First-principles data

HSE06 hybrid DFT run on O vacancy with added H and F near the interface of amorphous HfO2 on amorphous InGaZnO4, distance from interface 1 into the amorphous HfO2: 0.0 Å (remark: one site in one model; shallow levels aren't counted) finished: lowest-formation-energy charge state across the whole amorphous InGaZnO4 band gap = 2 e
r2SCAN meta-GGA run on 4H-silicon carbide, Sc-P pair (Sc_{Si}–P_{Si}), 4H polytype, charge 0, on the Si site with 4 C at 1.88 to 1.89 Å, atom: P with 4 C at 1.75 to 1.83 Å, part of the defect finished: ground-state partial charge on phosphorus from Bader analysis = 2.41 e
HSE06-D3//r2SCAN+rVV10 run on MoCl5 adsorbed at the bare (10-10) facet of GaN, molecularly adsorbed at 1.01 per nm² (remark: not checked against measurements; partly dissociated, with a bond stretched by over 18%; at best metastable, as a reacted form is lower in r2SCAN+rVV10) finished: adsorption energy, negative when adsorption is favourable = -5.09 eV
r2SCAN+rVV10//rev-vdW-DF2 run on SiH3N(CH3)2* → N(CH3)2* + SiH3* on the (111) face of NiSi, Ni/Si-terminated, with 1.3 iPr-amd nm⁻² preadsorbed, 1.54 nm² cell, iPr-amd: N,N'-diisopropylacetamidinate (remark: the same calculation in rev-vdW-DF2 missed its lab check on clean surfaces' barriers; only an estimate, as no saddle converged) finished: apparent activation barrier, referenced to the gas-phase reactant = -0.72 eV
HISS + one-dimensional multiphonon theory with HSE06 coupling run on alpha-quartz silica [P3_221], H-N pair (H_{i}–N_{O}), net spin moment: 1 μB for charge +1, 0 μB for charge 0 (remark: such values missed their lab check badly, and real capture can be far faster) finished: direct NMP hole capture cross section, 300 K, charge state 0 = 2.6e-16 cm²
optB86b-vdW on r2SCAN geometries run on AlCTa2 [P6_3/mmc], vacancy-mediated Sb diffusion, occupying the Al lattice site, associated with a missing Al atom (remark: the same calculation in r2SCAN missed its lab check; diffusion in real samples may be far faster) finished: Q with thermal equilibrium vacancies (relative to bulk Al) = 3.17 eV
r2SCAN meta-GGA run on amorphous In-Ga-Zn oxide (In:Ga:Zn = 5:1:3), Ga atom (bonded to 4 O at 1.82 to 1.89 Å), defect-free, quenched sample 6 (remark: such values missed their lab check; a learned potential made the glass) finished: C_Q(⁷¹Ga) = 21.0 MHz, η (EFG) = 0.49
PBEsol on HSE06 geometries run on sinoite (disilicon dinitride oxide), O-B pair (O_{N}–B_{Si}), charge -1, spin 1/2, about C1 symmetry, nucleus: Si with 1 O at 1.64 Å, 3 N at 1.71 to 1.78 Å and 1 B at 2.27 Å, 2.27 Å from the atom with the most spin (remark: this charge is never the stable one) finished: spin-up minus spin-down electron count in the atom's Voronoi cell = 0.110 electrons
PBEsol ΔSCF on r2SCAN geometries run on hafnon (hafnium silicate), vacancy-P pair (V_{Hf}–P_{Si}), charge -3, atom: O with 1 Si at 1.58 Å and 1 Hf at 2.05 Å, 2.2 Å from the defect (remark: such values missed their lab check) finished: E_B(O 1s) − E_B(O 1s, perfect crystal) = -2.10 eV
r2SCAN+rVV10 run on shorted thin-film capacitor of wurtzite-structured Al0.67Sc0.33N(0001) with Ti-terminated TiN(111) as top and bottom electrodes, 8 cation planes thick, ordered alloy with zigzag chains of the rarer cation, rock-salt TiN strained to fit the film, abrupt single-domain model, with Ru in place of the metal of the electrode's first plane at its top interface, polarized away from the top interface, at the interface that the polarization points away from (remark: not checked against measurements; the electrode is strained by up to 5.6%; an electrode reconstructed) finished: surface density of contacts between the film's N and the electrode's Ru = 10.9 per nm², shortest distance from a film nitrogen atom to an electrode ruthenium atom = 2.10 Å, interatomic distance averaged over N(film)···Ru(electrode) contacts = 2.14 Å, surface density of contacts between the film's Sc and the electrode's Ru = 18.1 per nm², shortest distance from a film scandium atom to an electrode ruthenium atom = 2.69 Å, interatomic distance averaged over Sc(film)···Ru(electrode) contacts = 3.45 Å
DFT-LDA run on rutile TiO2 with 1 P for Ti and 1 N for O in 16 formula units, lowest arrangement found, stress-free, space group Cm, the ideal rutile cell's axes a ≤ b (remark: the same calculation in PBEsol on the r2SCAN+rVV10 structure missed its lab check; the rutile cell is partly reconstructed; the rutile cell can't hold a distortion that may lower it) finished: ε_∞ along a = 6.67, high-frequency relative permittivity ε_∞ in the b direction = 6.62, ε_∞ along c = 7.92
B3LYP-D4/C-PCM run on the aqueous cleavage of the Si-Si bond of SiH3-SiH3 (a cluster model of silicon) by HF2⁻, 1 further explicit water, etchant at 1 mol/L, associative path (remark: this method missed its lab check; with so few waters the barrier may be far off) finished: free energy difference at 25 °C between the two points that fix the ωB97M-V barrier (upper minus lower) = 109.4 kJ/mol
DFT (PBEsol) run on TiN(111), with a full layer of O in the places of the next N, and H on one O in three, band of the symmetric Ti-O stretch of OH bonded to three Ti (mixed with the Ti-O stretch of O bonded to three Ti; the higher in wavenumber of 2 such; 3 modes per cell), 0.9 nm² cell (remark: an idealized termination) finished: ⟨d⟩ of the stretching bonds = 2.129 Å
optB88-vdW//rev-vdW-DF2 run on CH2 on Me-amd-precovered Rh(111) (2.5 Me-amd/nm²), 1.57 nm² cell, Me-amd: N,N'-dimethylacetamidinate (remark: the same calculation in rev-vdW-DF2 missed its lab check on clean surfaces) finished: E_f (vs. CH4(g), H2(g)) = 0.82 eV
RPBE run on diffusion of oxygen along the Σ3 (111)[1-10] symmetrical tilt grain boundary in face-centered cubic iridium (remark: the same calculation in r2SCAN missed its lab check) finished: barrier to interstitial diffusion of O along [1-10] = 2.11 eV, barrier to interstitial diffusion of O along [11-2] = 2.11 eV
HSE06 hybrid DFT run on α-germanium, substitutional Na atom (Na_{Ge}), q = -3, off-site relaxation to a geometry resembling Na_i + neighboring vacancy (remark: from a small supercell, whose images affect the defect strongly; rough, as an atom is too loosely held to be harmonic) finished: Na–Ge bond-stretching force constant (closest Ge atom among the neighbours of Na and of its original site) = 2.6 eV/Å², Na–Ge bond-stretching force constant k (2nd closest Ge among the neighbours of Na and of its original site) = 2.9 eV/Å², k_stretch(Na–Ge) for the 3rd–4th closest Ge to Na among those adjacent to it or to its initial site = 2.5 eV/Å², k_stretch(Na–Ge) for the 5th–6th closest Ge to Na among those adjacent to it or to its initial site = 0.7 eV/Å², Na–Ge bond-stretching force constant (7th closest Ge atom among the neighbours of Na and of its original site) = 0.6 eV/Å²
HISS run on Cl on O's site in amorphous In2O3 (remark: a learned potential made the glass; not checked against measurements; the sites that gave a value needn't be typical) finished: RMS deviation of the O vacancy filling reaction energy from its site average (source ½Cl2, q = +2 unfilled and +1 filled, electron chemical potential at the CBM) = 0.19 eV
HSE06 on r2SCAN geometries run on amorphous gallium zinc oxide with an atomic Ga:Zn ratio of 1:1, Ga atom (neighbours O at 1.82, 1.82, 1.86 and 1.91 Å; nearest metal Ga at 2.99 Å; 4.97 Å from the defect) at an O vacancy holding one H (charge 0; as H on metal; the missing O was bonded to 1 Ga and 2 Zn; nearest metals Zn at 1.6 Å, Ga at 1.9 Å, Zn at 1.9 Å, Ga at 3.3 Å and Ga at 3.4 Å) (remark: not checked against measurements; a learned potential made the glass; this method's Ga and In couplings were 30 to 70% too small in two measured radicals; the isotropic part lacks core polarization; this form is never the stable one in HSE06) finished: isotropic ⁶⁹Ga hyperfine interaction A_iso = 100 MHz, principal value of A(⁶⁹Ga) with the smallest magnitude = 94.0 MHz, intermediate-magnitude ⁶⁹Ga A-tensor principal component = 95.0 MHz, ⁶⁹Ga hyperfine principal value (largest in magnitude) = 111 MHz
PBEsol on r2SCAN+rVV10 geometries run on short-circuited WSi2(001)/Hf0.5Zr0.5O2(001)/WSi2(001) capacitor with a ferroelectric Pca2_1 film and Si-terminated electrodes, 8 cation planes thick, ordered alloy, tetragonal WSi2 strained to fit the film, abrupt single-domain model, polarization counted from cubic fluorite (remark: the same calculation in HSE06 missed its lab check) finished: Φ_n (P pointing toward the interface) = 2.03 eV
G0W0@ωB97X-D3(BJ)//ωB97X-D3(BJ) run on gaseous SeBr(NH2), name: amidobromoselenium finished: binding energy of occupied level 7, counted from the highest, with levels of like energy grouped = 17.8 eV
r2SCAN meta-GGA run on VSi2 (vanadium disilicide) [P6_222], C40 phase, under uniaxial tensile stress along [0001] (remark: run without spin, though a magnetic state lies lower at the highest stress) finished: transverse strain along [2-1-10] at 1% tensile strain = -0.2 %, transverse strain along [2-1-10] at 2.5% tensile strain = -0.4 %, transverse strain along [2-1-10] at 5% tensile strain = -0.8 %, transverse strain along [2-1-10] at 7.5% tensile strain = -1.1 %, transverse strain along [2-1-10] at 10% tensile strain = -1.4 %, transverse strain along [2-1-10] at 12.5% tensile strain = -1.7 %
TASK run on C substituting for O near the a-Al2O3/a-InGa3Zn2O8 interface, distance from interface 1 into the amorphous InGa3Zn2O8: 1.8 Å (remark: one site in one model; a metastable level in HSE06; the glass itself may hold the carrier; includes a wider rearrangement of the stack; an unsure charge correction; the same calculation in HSE06 missed its lab check) finished: Fermi level above the amorphous InGa3Zn2O8 VBM at which charge states +4 and +2 have equal formation energy = 2.04 eV
r2SCAN on HSE06 geometries run on diamond cubic silicon [Fd-3m], Se-As pair (Se_{Si}–As_{Si}), charge 0, spin 1/2, about C3v symmetry, nucleus: Si with 4 Si at 2.36 Å, 5.81 Å from the atom with the most spin, mean of 6 alike (remark: probably depends on the cell's size; the isotropic part lacks core polarization) finished: isotropic part of the ²⁹Si hyperfine tensor = -19.5 MHz, anisotropic part b of the silicon-29 hyperfine interaction (where A∥ = a + 2b) = -0.51 MHz
r2SCAN on r2SCAN+rVV10 geometries run on H_fcc/Ru(0001) at θ_H = 1, N atom (in a molecule with no bond to the surface; bonded to H, C and N) of intact adsorbed benzotriazole, 0.99 nm⁻² coverage finished: Bader effective charge of nitrogen in the ground state = -0.90 e
RPBE//rev-vdW-DF2 run on the reaction Zr(CH3NCH2)(N(CH3)2)* → Zr(N(CH3)2)* + CH3NCH2* on Al-terminated D023-ZrAl3(110) finished: activation energy from the adsorbed reactant = 1.01 eV
HSE06 hybrid DFT run on C [Fd-3m], B on C's site next to Mg on C's site, charge +1, spin 1, about C3v symmetry, nucleus: B with 3 C at 1.53 Å and 1 Mg at 1.87 Å, part of the defect, 3.26 Å from the atom with the most spin finished: C_Q(¹¹B) = 4.86 MHz, quadrupole asymmetry parameter = 0.00, spin-up minus spin-down electron count in the atom's Voronoi cell = -0.003 electrons, s contribution to the site's PAW-sphere spin magnetisation = -0.002 electrons, p-projected spin magnetization within the atom's PAW sphere = 0.001 electrons
r2SCAN meta-GGA run on nitrogen-on-oxygen substitutional defect in InGaZnO4 (amorphous, low density, 4.75 g/cm³), charge +1, as N bonded to an O, with O bonded to Zn at 1.98 Å, Zn at 2.01 Å, In at 2.43 Å, and N bonded to Ga at 1.96 Å, In at 2.15 Å, In at 2.15 Å (remark: a learned potential made the glass) finished: d_O-N = 1.544 Å, highest harmonic wavenumber of the defect with the host atoms frozen = 775 cm⁻¹, AIM charge q(O) of that atom = -0.92 e, AIM charge q(N) of that atom = -0.92 e
rev-vdW-DF2 run on bare Cu(110), ordered monolayer of the phosphonic acid C4H11O3P (R-PO(OH)2 → RPO3H* + ½ H2, R = butyl), 3.72 molecules per nm², 1 per cell finished: number of gauche defects in the tails = 0 per cell, ⟨N_bonds⟩ (molecule–surface) = 3 per molecule, mean d(O_mol–Cu_surf) = 2.06 Å
PBEsol on HSE06 geometries run on SiO2/GaN structure with polar interfaces, O vacancy (charge 0; 4.1 Å into the amorphous SiO2 from the interface at the N face (000-1) of GaN; nearest its centre are Si at 1.2 Å, Si at 1.5 Å and O at 2.1 Å) in a stack (remark: atoms' shifts narrowly missed their lab check; one small model of the interface) finished: initial-state Si 2p BE with the defect minus that without it, for one atom 1.2 Å from the defect center = -0.26 eV, initial-state Si 2p BE with the defect minus that without it, for one atom 1.5 Å from the defect center = -0.29 eV, initial-state O 1s BE with the defect minus that without it, for one atom 2.1 Å from the defect center = 0.09 eV, initial-state O 1s BE with the defect minus that without it, for one atom 2.2 Å from the defect center = 0.00 eV, initial-state O 1s BE with the defect minus that without it, for one atom 2.5 Å from the defect center = 0.04 eV, average initial-state O 1s BE shift due to the defect for the 2 atoms in the lower-valued of 2 groups 2.6 Å from its center = -0.03 eV
ωB97M-V/SMD//B3LYP-D4 run on two-HF pathway for Mo–O cleavage in the MoO2(OH)-OMoO2OH model of MoO3 in aqueous solution, 3 extra explicit H2O, [etchant] = 1 M (pre-associated), not the lowest path found, metal first coordinates the incoming group (remark: this method missed its lab check; the metal has fewer neighbors than in many solids, so may react far more easily than its film; the metal may hold too few waters; ωB97M-V's barriers on metals are below measured ones; forms with a further bridge, which can be much lower, were left out) finished: ΔG‡ at 25 °C (maximum rise in G from the reactants or any prior minimum) = 24.4 kJ/mol
PBEsol on HSE06 geometries run on α-aluminum oxide [R-3c], Y-C pair (Y_{Al}–C_{O}), charge state +3, total spin 1/2, approximate point group C1 finished: N↑ − N↓ summed over all Al atoms = 0.08 electrons, N↑ − N↓ summed over all C atoms = 0.56 electrons, N↑ − N↓ summed over all O atoms = 0.31 electrons, N↑ − N↓ summed over all Y atoms = 0.04 electrons
DD-RSH-CAM run on magnesium aluminate spinel [Fd-3m], substitutional Re impurity at the Al site (Re_{Al}) finished: nearest-neighbour Re–O distance, charge state -2 = 2.19 Å, Re dopant offset from the lattice site at q = -2 = 0.15 Å